Calculated properties

| compound | space group | theory | result |
|---|---|---|---|
| Y$_{3}$Zn$_{2}$Al$_{2}$Si$_{4}$P | R3m, #160 | r²SCAN | compression modulus 84 GPa |
| ordered TlAgTe$_{0.5}$S$_{0.5}$ | P2$_{1}$/m, #11 | r2SCAN+rVV10 | formation enthalpy -0.25 eV per atom |